Relaxed structures from a DFT study of interstitial O near the interface of amorphous HfO2 on monolayer MoS2

They can include metastable forms and reference structures, such as a clean host or a free molecule. Learned potentials proposed many of the starting structures, and made any amorphous part.

A periodic cell (H8Hf46Mo16O97S32, charge -2), relaxed in r2SCAN+rVV10:
199
Lattice="12.6898 0 0 0 10.9897 0 0 0 19.6023" pbc="T T T"
S 1.309 1.379 1.535
S 4.46 1.385 1.544
S 7.633 1.384 1.512
S 10.831 1.392 1.539
S 6.042 4.128 1.525
S 9.243 4.114 1.519
S 12.422 4.115 1.526
S 1.317 6.867 1.518
S 7.631 6.875 1.504
S 10.83 6.861 1.485
S 2.905 9.635 1.526
S 12.429 9.631 1.487
S 9.239 9.655 1.52
S 2.882 4.122 1.563
S 4.452 6.887 1.557
S 6.049 9.637 1.553
Mo 9.23 5.963 3.047
Mo 10.841 8.7 3.034
Mo 2.881 0.464 3.104
Mo 6.057 0.471 3.096
Mo 9.226 0.481 3.076
Mo 12.409 0.452 3.078
Mo 1.3 3.203 3.112
Mo 4.473 3.212 3.106
Mo 7.642 3.218 3.068
Mo 10.828 3.223 3.093
Mo 2.887 5.958 3.107
Mo 6.057 5.963 3.08
Mo 12.412 5.958 3.068
Mo 1.311 8.703 3.062
Mo 4.475 8.713 3.106
Mo 7.643 8.706 3.064
S 1.272 1.356 4.647
S 7.642 1.395 4.641
S 10.806 1.381 4.64
S 6.072 4.138 4.641
S 9.226 4.148 4.628
S 1.296 6.881 4.644
S 7.655 6.881 4.621
S 10.807 6.875 4.592
S 2.878 9.612 4.648
S 9.25 9.6 4.581
S 12.414 9.594 4.603
S 4.473 1.376 4.664
S 2.894 4.126 4.673
S 12.405 4.148 4.651
S 4.484 6.876 4.662
S 6.077 9.621 4.657
H 8.966 10.141 6.698
O 2.475 2.024 7.021
H 11.051 7.422 7.14
H 9.011 3.446 7.181
O 11.852 10.718 7.198
O 11.99 7.535 7.323
O 12.071 2.577 7.376
O 9.117 10.818 7.365
H 6.348 5.452 7.538
O 4.403 9.762 7.504
Hf 10.69 1.238 7.577
O 1.631 4.817 7.554
O 6.712 6.35 7.639
O 1.854 9.811 7.706
O 5.361 3.912 7.797
O 3.644 6.711 7.767
O 8.941 2.808 7.911
Hf 3.117 0.462 8.056
O 5.147 1.135 8.235
Hf 1.135 2.882 8.26
Hf 3.655 4.806 8.326
O 10.973 5.055 8.329
Hf 12.614 9.323 8.333
Hf 0.098 5.858 8.535
O 7.453 9.056 8.544
Hf 3.206 8.403 8.617
Hf 6.598 2.599 8.702
O 1.193 7.646 8.92
Hf 5.795 10.263 8.95
O 7.47 0.7 9.286
O 1.355 1.101 9.252
Hf 7.167 7.142 9.35
O 2.933 3.214 9.422
O 10.668 8.848 9.379
Hf 9.043 10.076 9.413
O 10.47 0.71 9.456
O 9.062 6.426 9.495
O 7.496 4.367 9.596
Hf 9.637 4.409 9.649
O 5.254 8.139 9.639
O 0.536 4.276 9.75
O 3.63 10.385 9.773
O 0.422 9.854 10.243
O 3.893 5.314 10.267
O 11.164 3.139 10.545
O 12.282 6.562 10.465
O 5.968 2.552 10.579
O 2.898 8.003 10.677
Hf 10.253 7.324 10.933
O 8.444 8.538 10.855
O 5.901 10.654 10.953
O 8.617 2.669 11.062
Hf 0.853 8.096 11.116
Hf 1.223 0.695 11.205
O 6.47 6.251 11.153
Hf 4.503 6.967 11.28
O 8.925 10.926 11.335
O 3.17 1.428 11.45
Hf 10.365 1.557 11.352
Hf 3.089 3.559 11.436
O 10.365 5.317 11.361
Hf 7.203 1.112 11.498
Hf 6.855 4.202 11.588
Hf 12.361 4.565 11.612
Hf 4.045 10.457 11.826
O 1.145 2.676 11.959
O 1.597 5.236 12.009
O 11.628 8.319 12.123
O 12.062 0.726 12.247
O 2.022 10.134 12.299
O 4.958 4.132 12.395
O 5.029 8.673 12.468
Hf 8.299 9.301 12.764
O 9.303 7.382 12.98
O 1.498 7.842 12.981
O 6.911 2.425 13.119
O 8.238 4.687 13.053
O 3.788 6.501 13.191
O 9.834 1.675 13.345
O 7.243 10.904 13.267
O 4.544 0.461 13.401
O 12.091 3.62 13.479
O 9.978 9.821 13.562
O 2.846 3.785 13.676
O 12.228 6.179 13.665
Hf 1.816 6.035 13.917
Hf 11.095 7.916 14.05
Hf 1.197 2.65 14.102
Hf 11.21 0.323 14.163
O 6.027 5.961 14.233
Hf 8.584 3.021 14.322
Hf 5.054 7.788 14.279
Hf 1.635 9.43 14.294
Hf 8.053 6.289 14.388
O 7.193 8.318 14.354
O 1.623 0.542 14.538
Hf 4.658 4.419 14.453
Hf 6.007 0.868 14.553
O 12.287 9.543 14.582
O 3.559 9.097 14.858
O 9.996 6.18 15.14
O 4.899 2.502 15.222
Hf 11.557 4.792 15.172
O 0.939 4.521 15.268
O 1.425 7.522 15.336
O 12.437 1.761 15.391
O 7.824 4.539 15.532
O 3.369 5.677 15.492
O 7.624 1.814 15.642
O 10.183 3.272 15.563
O 5.766 10.271 15.759
O 10.215 0.518 15.851
O 9.9 8.727 15.91
O 2.279 2.557 16.093
O 5.237 7.778 16.333
O 12.008 6.586 16.372
O 7.859 6.939 16.48
Hf 7.107 8.891 16.616
O 1.661 9.681 16.598
Hf 1.285 0.714 16.658
O 5.311 4.526 16.654
Hf 3.909 9.491 16.834
Hf 11.247 2.105 17.073
Hf 4.239 2.432 17.12
Hf 10.192 7.121 17.102
O 11.88 4.109 17.174
Hf 0.859 7.735 17.186
O 3.353 0.51 17.284
Hf 1.266 3.971 17.253
Hf 7.199 5.089 17.338
O 8.09 10.525 17.258
O 12.103 0.125 17.441
Hf 3.817 5.976 17.416
Hf 10.285 10.184 17.381
Hf 7.77 1.569 17.596
O 1.637 5.92 17.812
O 3.068 7.912 17.799
O 11.631 8.469 17.928
O 5.808 1.561 17.97
O 0.581 2.211 18.006
O 3.26 3.984 18.068
O 9.774 1.297 18.246
O 7.809 3.467 18.21
O 9.203 5.664 18.229
O 5.682 9.32 18.188
O 8.98 8.48 18.289
O 5.683 6.168 18.526
H 9.576 4.853 18.593
H 5.897 10.162 18.614
H 5.815 7.061 18.872
H 8.855 8.254 19.215

A periodic cell (H8Hf46Mo16O97S32, charge -2), relaxed in r2SCAN+rVV10:
199
Lattice="12.6898 0 0 0 10.9897 0 0 0 19.6023" pbc="T T T"
S 7.767 1.397 1.532
S 10.973 1.4 1.536
S 9.383 4.123 1.53
S 12.574 4.129 1.536
S 1.469 6.882 1.54
S 7.772 6.892 1.523
S 10.977 6.872 1.495
S 12.582 9.641 1.502
S 9.383 9.658 1.53
S 1.461 1.395 1.552
S 4.608 1.402 1.571
S 3.038 4.141 1.586
S 6.189 4.138 1.554
S 4.601 6.913 1.593
S 3.056 9.652 1.555
S 6.196 9.652 1.58
Mo 10.99 8.711 3.044
Mo 3.027 0.482 3.13
Mo 6.202 0.488 3.127
Mo 9.369 0.49 3.081
Mo 12.554 0.466 3.088
Mo 1.447 3.219 3.127
Mo 4.622 3.228 3.136
Mo 7.79 3.228 3.089
Mo 10.974 3.231 3.096
Mo 3.035 5.975 3.134
Mo 6.208 5.978 3.108
Mo 9.378 5.975 3.058
Mo 12.56 5.97 3.081
Mo 1.459 8.717 3.086
Mo 4.623 8.733 3.138
Mo 7.793 8.72 3.089
S 10.945 1.388 4.642
S 9.382 4.159 4.638
S 7.813 6.893 4.639
S 10.955 6.888 4.604
S 9.407 9.615 4.594
S 12.558 9.611 4.618
S 1.413 1.375 4.666
S 4.614 1.397 4.695
S 7.796 1.408 4.66
S 3.036 4.143 4.7
S 6.227 4.151 4.666
S 12.545 4.157 4.66
S 1.437 6.893 4.666
S 4.635 6.89 4.686
S 3.019 9.631 4.681
S 6.228 9.638 4.689
H 9.098 10.078 6.754
H 9.03 3.432 7.139
O 2.43 2.029 7.214
H 11.177 7.393 7.16
O 12.023 2.575 7.32
H 6.281 5.457 7.313
O 11.819 10.65 7.256
O 6.741 6.31 7.409
O 12.1 7.498 7.423
O 9.078 10.815 7.375
O 3.578 6.608 7.531
Hf 10.678 1.202 7.596
O 1.54 4.769 7.617
O 5.287 3.895 7.716
O 4.279 9.752 7.818
O 8.928 2.815 7.883
O 1.881 9.761 7.937
O 5.141 1.092 8.161
Hf 3.554 4.732 8.241
Hf 3.064 0.49 8.307
Hf 1 2.856 8.342
O 11.042 4.993 8.379
Hf 12.641 9.303 8.402
O 7.571 8.943 8.504
Hf 6.573 2.625 8.599
Hf 0.109 5.837 8.647
Hf 3.285 8.15 8.666
Hf 5.995 10.218 8.726
O 1.307 7.523 9.101
O 7.426 0.719 9.229
O 0.931 1.104 9.248
Hf 7.159 6.961 9.2
O 7.437 4.521 9.44
O 9.124 6.495 9.434
O 10.662 8.893 9.43
O 10.411 0.732 9.479
O 2.948 3.191 9.539
O 5.257 7.881 9.497
Hf 9.042 10.08 9.486
Hf 9.581 4.458 9.633
O 0.645 4.274 9.995
O 3.581 5.607 10.087
O 3.076 0.198 10.278
O 0.392 9.725 10.319
O 5.883 2.644 10.416
O 12.188 6.589 10.496
O 11.102 3.241 10.589
O 5.753 10.396 10.634
O 3.1 8.292 10.814
O 8.519 2.811 10.9
O 8.467 8.601 10.927
Hf 10.197 7.406 10.994
O 6.559 6.235 11.086
Hf 1.075 0.564 11.162
Hf 0.905 8.007 11.206
Hf 10.171 1.655 11.318
O 8.714 0.042 11.351
Hf 6.799 1.056 11.418
Hf 2.813 4.043 11.385
O 10.217 5.383 11.399
Hf 4.652 6.836 11.408
Hf 6.848 4.198 11.5
Hf 12.15 4.715 11.705
Hf 4.013 10.137 11.806
O 1.465 5.511 12.024
O 11.951 0.822 12.137
O 1.732 2.33 12.075
O 11.674 8.331 12.139
O 4.826 4.514 12.168
O 4.859 0.973 12.376
O 5.35 8.494 12.364
O 1.944 10.241 12.377
Hf 8.261 9.372 12.83
O 6.842 2.543 12.913
O 8.139 4.751 13.023
O 9.326 7.461 13.048
O 1.539 7.929 13.075
O 7.012 10.884 13.234
O 9.741 1.778 13.288
O 3.725 6.615 13.299
O 12.253 3.551 13.381
O 9.983 9.899 13.524
O 2.761 4.06 13.626
O 12.108 6.112 13.629
O 4.038 10.123 13.815
Hf 1.728 6.135 14.043
Hf 11.178 0.448 14.095
Hf 1.318 2.642 14.141
Hf 11.22 8.034 14.081
O 5.968 6.17 14.229
Hf 5.489 0.691 14.283
Hf 8.382 3.003 14.255
Hf 4.597 4.65 14.414
Hf 8.032 6.345 14.376
Hf 4.985 8.113 14.363
Hf 1.746 9.54 14.36
O 12.368 9.782 14.421
O 7.247 8.412 14.491
O 1.788 0.604 14.666
O 4.679 2.469 14.997
Hf 11.476 4.741 15.216
O 9.969 6.155 15.186
O 0.861 4.553 15.312
O 0.814 7.621 15.313
O 3.229 8.469 15.323
O 7.321 1.711 15.399
O 12.442 1.742 15.352
O 10.087 3.24 15.487
O 7.729 4.55 15.457
O 3.236 5.696 15.568
O 5.549 10.048 15.688
O 10.147 0.533 15.785
O 10.107 8.7 15.856
O 2.238 2.62 16.101
O 5.251 4.482 16.519
O 7.865 6.924 16.506
O 5.213 7.65 16.518
Hf 1.26 0.716 16.723
O 11.9 6.343 16.677
Hf 6.989 8.824 16.668
O 1.575 9.669 16.755
Hf 11.167 2.037 17.029
Hf 4.209 2.475 16.998
Hf 3.797 9.411 17.028
Hf 10.117 7.074 17.118
O 8.033 10.476 17.077
O 11.808 3.968 17.169
O 3.313 0.526 17.274
Hf 7.679 1.5 17.334
Hf 1.207 3.976 17.285
Hf 7.161 5.039 17.291
Hf 0.708 7.71 17.273
Hf 10.231 10.17 17.321
O 12.023 0.116 17.424
Hf 3.774 6.006 17.461
O 5.764 1.525 17.836
O 1.599 5.909 17.842
O 0.584 2.177 18.04
O 7.791 3.38 18.035
O 11.585 8.447 17.991
O 3.25 3.975 18.051
O 3.011 7.877 18.057
O 9.665 1.227 18.165
O 5.605 9.466 18.249
O 9.112 5.621 18.262
O 8.927 8.519 18.26
H 5.774 10.392 18.494
H 9.496 4.805 18.604
O 5.646 5.919 18.585
H 5.835 6.711 19.102
H 8.874 8.366 19.208

A periodic cell (H8Hf46Mo16O97S32, charge +1, net moment 1 μB), relaxed in r2SCAN+rVV10:
199
Lattice="12.6898 0 0 0 10.9897 0 0 0 19.6023" pbc="T T T"
S 1.388 1.394 1.528
S 4.535 1.399 1.538
S 7.705 1.398 1.495
S 10.908 1.402 1.518
S 6.118 4.139 1.512
S 9.32 4.126 1.502
S 12.504 4.128 1.516
S 1.399 6.881 1.523
S 7.71 6.889 1.488
S 10.909 6.873 1.472
S 2.979 9.646 1.53
S 6.124 9.646 1.539
S 12.514 9.638 1.481
S 9.318 9.663 1.502
S 2.964 4.139 1.57
S 4.525 6.903 1.555
Mo 9.3 0.491 3.049
Mo 7.72 3.231 3.048
Mo 9.306 5.975 3.03
Mo 7.721 8.719 3.048
Mo 10.918 8.713 3.017
Mo 2.958 0.48 3.1
Mo 6.134 0.484 3.081
Mo 12.483 0.464 3.064
Mo 1.377 3.215 3.106
Mo 4.556 3.224 3.101
Mo 10.903 3.233 3.072
Mo 2.968 5.975 3.111
Mo 6.139 5.977 3.062
Mo 12.487 5.969 3.057
Mo 1.388 8.713 3.067
Mo 4.553 8.726 3.1
S 1.349 1.37 4.626
S 7.725 1.408 4.617
S 10.872 1.385 4.614
S 6.161 4.153 4.622
S 9.305 4.159 4.606
S 12.472 4.158 4.631
S 1.37 6.888 4.637
S 4.578 6.889 4.637
S 7.737 6.894 4.601
S 10.881 6.89 4.573
S 2.958 9.627 4.646
S 6.161 9.638 4.641
S 9.328 9.615 4.556
S 12.482 9.61 4.589
S 4.555 1.39 4.652
S 2.978 4.138 4.668
H 9.031 10.093 6.686
O 2.427 1.882 7.105
H 9.05 3.373 7.119
H 11.16 7.373 7.08
O 12.071 2.539 7.233
O 3.526 6.697 7.278
O 11.887 10.623 7.251
O 9.136 10.798 7.334
H 6.319 5.394 7.416
O 12.077 7.46 7.368
Hf 10.729 1.172 7.548
O 1.526 4.751 7.53
O 6.632 6.31 7.528
O 5.305 3.877 7.708
O 4.274 9.721 7.824
O 8.984 2.789 7.893
O 1.881 9.699 7.964
Hf 3.577 4.844 8.061
O 5.121 1.049 8.23
Hf 1.069 2.805 8.207
Hf 3.057 0.414 8.29
O 11.041 4.923 8.302
Hf 12.628 9.24 8.409
Hf 0.083 5.8 8.545
O 7.549 8.961 8.461
Hf 6.509 2.567 8.631
Hf 3.242 8.086 8.617
Hf 5.945 10.163 8.834
O 1.254 7.476 9.047
O 7.465 0.665 9.228
O 1.02 1.126 9.268
O 2.966 3.28 9.347
Hf 7.177 7.014 9.254
O 10.467 0.717 9.441
O 9.117 6.429 9.356
O 10.67 8.848 9.387
Hf 9.069 10.068 9.396
O 7.465 4.416 9.469
Hf 9.589 4.388 9.546
O 5.277 8.043 9.548
O 3.488 5.896 9.762
O 0.676 4.227 9.977
O 3.123 0.164 10.297
O 0.414 9.66 10.349
O 12.111 6.519 10.396
O 5.95 2.549 10.513
O 11.122 3.219 10.563
O 3.017 8.294 10.804
O 8.419 8.547 10.832
O 5.749 10.563 10.757
Hf 10.17 7.36 10.916
O 8.564 2.703 10.972
O 6.513 6.217 11.101
Hf 1.107 0.462 11.157
Hf 2.476 3.978 11.157
Hf 0.861 7.862 11.184
Hf 10.301 1.589 11.315
Hf 4.548 6.875 11.276
O 8.862 10.953 11.303
Hf 7.07 1.033 11.403
O 10.153 5.337 11.363
Hf 6.973 4.141 11.5
O 4.448 4.672 11.477
Hf 12.08 4.721 11.674
Hf 3.995 10.144 11.825
O 1.399 5.605 11.914
O 1.698 2.302 12.021
O 11.616 8.237 12.107
O 12.011 0.743 12.178
O 5.215 8.555 12.421
O 2.045 10.276 12.495
O 5.182 4.093 12.586
Hf 8.249 9.294 12.756
O 4.516 0.589 13.037
O 6.937 2.37 13.021
O 9.257 7.397 12.989
O 1.489 7.913 13.048
O 8.188 4.683 13.076
O 3.779 6.544 13.227
O 7.088 10.841 13.155
O 9.814 1.728 13.293
O 12.294 3.592 13.346
O 9.944 9.847 13.513
O 2.757 4.071 13.575
O 12.132 6.149 13.633
Hf 1.78 6.091 13.982
Hf 11.034 7.961 14.048
Hf 11.173 0.376 14.136
Hf 1.337 2.631 14.125
Hf 8.525 3.015 14.313
Hf 5.056 7.818 14.31
Hf 5.875 0.906 14.416
O 5.993 5.993 14.353
Hf 8.034 6.292 14.418
O 7.196 8.338 14.396
Hf 1.593 9.477 14.382
O 12.242 9.605 14.54
Hf 4.578 4.524 14.578
O 1.713 0.572 14.661
O 3.55 9.118 14.827
O 4.793 2.523 15.167
Hf 11.547 4.8 15.185
O 9.977 6.194 15.152
O 12.446 1.785 15.339
O 0.912 4.569 15.3
O 1.349 7.543 15.38
O 10.185 3.283 15.477
O 7.506 1.797 15.559
O 7.81 4.536 15.553
O 3.312 5.772 15.577
O 5.712 10.322 15.65
O 10.175 0.557 15.811
O 9.921 8.74 15.882
O 2.277 2.632 16.091
O 11.978 6.561 16.417
O 5.226 7.845 16.367
O 7.844 6.965 16.501
Hf 7.068 8.931 16.588
O 1.635 9.694 16.636
Hf 1.278 0.742 16.701
O 5.256 4.521 16.671
Hf 3.881 9.515 16.841
Hf 11.227 2.108 17.034
Hf 4.226 2.455 17.13
Hf 10.159 7.135 17.108
O 11.829 4.106 17.172
Hf 0.812 7.745 17.246
O 8.074 10.553 17.195
O 3.332 0.545 17.304
Hf 1.221 4.008 17.281
O 12.071 0.145 17.407
Hf 7.19 5.102 17.351
Hf 10.257 10.205 17.353
Hf 7.739 1.579 17.522
Hf 3.768 5.993 17.51
O 3.045 7.932 17.825
O 1.595 5.938 17.898
O 11.607 8.487 17.938
O 5.795 1.569 17.964
O 0.556 2.235 18.005
O 3.223 3.991 18.102
O 5.635 9.493 18.145
O 9.745 1.312 18.202
O 7.79 3.464 18.187
O 9.173 5.673 18.238
O 8.961 8.529 18.268
O 5.668 6.167 18.537
H 5.816 10.388 18.476
H 9.562 4.863 18.59
H 5.829 7.042 18.913
H 8.842 8.331 19.201

A periodic cell (H8Hf46Mo16O97S32, charge +1, net moment 1 μB), relaxed in r2SCAN+rVV10:
199
Lattice="12.6898 0 0 0 10.9897 0 0 0 19.6023" pbc="T T T"
S 1.384 1.495 1.525
S 4.538 1.499 1.535
S 7.706 1.498 1.505
S 10.903 1.504 1.528
S 6.122 4.237 1.521
S 9.316 4.221 1.516
S 12.494 4.225 1.524
S 1.392 6.976 1.52
S 7.706 6.981 1.492
S 10.904 6.966 1.476
S 2.978 9.744 1.524
S 12.508 9.739 1.477
S 6.122 9.75 1.54
S 9.315 9.766 1.493
S 2.963 4.238 1.562
S 4.529 7.001 1.554
Mo 9.303 6.072 3.038
Mo 7.719 8.818 3.042
Mo 10.913 8.812 3.013
Mo 2.956 0.58 3.092
Mo 6.132 0.583 3.085
Mo 9.3 0.588 3.057
Mo 12.482 0.563 3.065
Mo 1.376 3.315 3.103
Mo 4.554 3.323 3.098
Mo 7.718 3.328 3.062
Mo 10.899 3.33 3.087
Mo 2.967 6.072 3.105
Mo 6.134 6.075 3.071
Mo 12.483 6.067 3.063
Mo 1.384 8.812 3.059
Mo 4.551 8.826 3.098
S 1.351 1.472 4.623
S 4.55 1.489 4.648
S 7.721 1.501 4.627
S 10.877 1.478 4.632
S 6.152 4.252 4.629
S 9.301 4.258 4.62
S 12.475 4.254 4.643
S 1.37 6.989 4.634
S 4.567 6.991 4.647
S 7.731 6.997 4.605
S 10.878 6.993 4.576
S 2.954 9.73 4.635
S 6.158 9.733 4.638
S 9.325 9.71 4.553
S 12.481 9.705 4.584
S 2.974 4.235 4.662
H 8.899 10.117 6.71
O 2.48 1.892 7.098
H 9.09 3.352 7.132
H 11.19 7.253 7.128
O 11.929 10.603 7.306
H 6.346 5.375 7.418
O 12.116 7.367 7.379
O 9.152 10.777 7.361
O 12.158 2.468 7.471
O 6.705 6.275 7.524
O 3.629 6.59 7.51
Hf 10.75 1.148 7.587
O 1.62 4.629 7.602
O 4.389 9.584 7.554
O 5.348 3.83 7.692
O 1.894 9.601 7.831
O 9.024 2.754 7.895
Hf 3.131 0.275 8.055
O 5.172 1.013 8.082
Hf 3.636 4.718 8.177
O 11.061 4.898 8.343
Hf 1.196 2.71 8.374
Hf 12.645 9.158 8.389
O 7.474 8.999 8.458
Hf 6.556 2.52 8.629
Hf 0.146 5.705 8.563
Hf 3.308 8.139 8.627
Hf 5.843 10.195 8.885
O 1.333 7.398 9.053
Hf 7.18 7.076 9.221
O 7.428 0.657 9.254
O 1.433 0.953 9.363
O 9.088 6.372 9.363
O 10.657 8.81 9.356
Hf 9.03 10.044 9.401
O 10.46 0.671 9.467
O 3.069 3.155 9.486
O 7.472 4.289 9.503
Hf 9.592 4.359 9.574
O 5.242 7.974 9.586
O 3.751 10.545 9.844
O 0.732 4.152 10.006
O 3.589 5.559 10.034
O 0.451 9.6 10.317
O 12.157 6.468 10.384
O 5.891 2.5 10.496
O 11.12 3.152 10.572
O 8.428 8.493 10.793
Hf 10.182 7.32 10.885
O 3.066 8.133 10.859
O 6.06 10.301 10.904
O 8.518 2.632 11.038
O 6.553 6.166 11.026
Hf 1.018 0.422 11.243
Hf 0.896 7.793 11.159
Hf 10.23 1.557 11.329
Hf 2.734 3.981 11.292
O 8.831 10.912 11.311
Hf 7.018 1.032 11.447
O 10.213 5.302 11.356
Hf 4.621 6.704 11.357
Hf 6.839 4.132 11.509
Hf 12.141 4.649 11.639
Hf 4.122 9.895 11.687
O 1.451 5.55 11.925
O 1.704 2.248 12.024
O 4.811 4.455 12.121
O 11.62 8.199 12.078
O 11.963 0.688 12.192
O 2.156 10.27 12.343
O 5.301 8.398 12.438
O 4.697 0.971 12.478
Hf 8.185 9.281 12.704
O 8.176 4.686 13.02
O 9.234 7.389 12.95
O 1.479 7.924 13.033
O 6.817 2.49 13.053
O 3.714 6.529 13.235
O 7.165 10.917 13.248
O 9.783 1.692 13.316
O 12.274 3.563 13.347
O 9.897 9.801 13.497
O 4.366 10.911 13.499
O 2.724 4.012 13.558
O 12.165 6.139 13.635
Hf 1.743 6.081 13.985
Hf 11.025 7.945 14.005
Hf 1.291 2.585 14.102
Hf 11.108 0.321 14.162
O 6.003 5.936 14.185
Hf 8.509 3.037 14.275
Hf 5.04 7.744 14.349
Hf 5.903 0.92 14.438
Hf 4.571 4.487 14.365
Hf 8.044 6.291 14.377
O 7.175 8.325 14.393
Hf 1.616 9.465 14.351
O 12.248 9.579 14.497
O 1.682 0.536 14.597
O 3.54 9.034 14.873
O 4.725 2.509 15.045
O 9.989 6.202 15.112
Hf 11.541 4.787 15.174
O 12.419 1.733 15.326
O 0.908 4.547 15.288
O 1.341 7.535 15.366
O 7.494 1.795 15.546
O 10.172 3.275 15.461
O 7.825 4.542 15.512
O 3.358 5.722 15.498
O 5.737 10.329 15.732
O 10.136 0.531 15.836
O 9.911 8.743 15.896
O 2.243 2.59 16.06
O 11.979 6.532 16.424
O 5.255 7.782 16.375
O 7.844 6.94 16.471
O 5.277 4.482 16.576
Hf 7.087 8.916 16.588
O 1.627 9.679 16.609
Hf 1.262 0.717 16.678
Hf 3.901 9.514 16.848
Hf 11.213 2.09 17.028
Hf 4.221 2.473 17.046
Hf 10.16 7.12 17.093
O 11.828 4.081 17.155
Hf 0.816 7.728 17.235
O 3.327 0.533 17.261
Hf 1.217 3.982 17.26
Hf 7.177 5.079 17.313
O 8.071 10.535 17.257
O 12.06 0.123 17.402
Hf 3.784 5.969 17.437
Hf 10.247 10.183 17.39
Hf 7.728 1.567 17.513
O 3.05 7.91 17.79
O 5.776 1.597 17.906
O 1.614 5.915 17.852
O 11.609 8.467 17.938
O 0.55 2.208 17.989
O 3.233 3.976 18.044
O 9.743 1.314 18.213
O 7.798 3.454 18.16
O 9.17 5.658 18.212
O 5.65 9.385 18.176
O 8.962 8.49 18.279
O 5.649 6.104 18.521
H 9.55 4.844 18.564
H 5.86 10.246 18.567
H 5.801 6.991 18.874
H 8.817 8.245 19.198
